DFT results

| Compound | Functional | Remark | Result |
|---|---|---|---|
| TiSi2 deposited on GaSb(001) | r²SCAN | - | interface energy 1.24 J/m² |
| P63/mmc MoSe2(0001) covered by Im-3m Na(111) | r2SCAN+rVV10 | this method failed a lab check: work of separation | work of separation 0.56 J/m² |
| P42/nmc HfO2(001) covered by Fm-3m Cu(100) | r2SCAN+rVV10 | this method failed a lab check: work of separation | work of separation 1.08 J/m² |
| Hg0.375Cd0.625Se0.5625Te0.4375/Zn0.4375Cd0.0625Mg0.5Te on CdTe(001) | HSE06+SOC | - | electron barrier from the first layer into the second 1.456 eV; hole barrier from the first layer into the second 0.243 eV; calculated first layer's gap 0.416 eV; calculated second layer's gap 2.115 eV |
| Pnma TiSi(110) on top of F-43m TiCoSb(110) | r2SCAN+rVV10 with HSE06 band edges | this method failed a lab check: a barrier's change between two metals on one substrate | electron barrier 0.58 eV; hole barrier 0.82 eV |
| VIr on GaN(000-1) | r²SCAN | - | interface energy 0.79 J/m² |
| Pm-3m AuZn(111) on top of P63/mmc BN(0001) | r2SCAN+rVV10 with HSE06 band edges | this method failed a lab check: a barrier's change between two metals on one substrate | electron barrier 2.64 eV; hole barrier 2.87 eV |
| Pnma Ca2Ge(001) covered by P63/mmc Ta2AlC(0001) | r2SCAN+rVV10 | - | shortest distance across 2.78 Å; interface dipole 2.43 eV |
| YGa6 deposited on c-BN(001) | r²SCAN | - | interface energy 3.52 J/m² |
| WSe2 monolayer supported on ZrN(100) | r2SCAN+rVV10 | - | unrelaxed work of separation 0.882 J/m²; spacing 3.03 Å; work function of the contact 2.206 eV; change of vacuum level on adding the sheet 1.553 eV |
| I4mm BaSrTi2O6(110) [perovskite (100)] on R-3m TlBiS2(01-12) | r2SCAN+rVV10 with HSE06 band edges | - | valence offset (film less substrate) -2.53 eV |
| Ta on GaN(10-10) | r²SCAN | - | interface energy 0.26 J/m² |
| R-3m Sr2NI(10-14)/P-62m SrAs(10-10) | r2SCAN+rVV10 with HSE06 band edges | - | valence offset (film less substrate) -1.17 eV; conduction offset (film less substrate) 1.06 eV |
| I-42d AgInTe2(001)/P-4m2 CdZnTe2(001) [zincblende (100)], lattice match 4 | r2SCAN+rVV10 with dielectric-dependent hybrid r2SCAN band edges | not checked against measurements | valence offset (film less substrate) 0.34 eV; conduction offset (film less substrate) -0.55 eV |
| Hf2Cu deposited on InAlP2(001) | r2SCAN with HSE06 band edges | this method failed its lab check | electron barrier 1.06 eV; hole barrier 1.17 eV |
| largely disordered AgZr gate on amorphous Al2O3, interfacial oxygen 2 nm⁻² | r2SCAN with HSE06 band edges | a learned potential made the glass; doubtful | hole barrier 4.545 eV |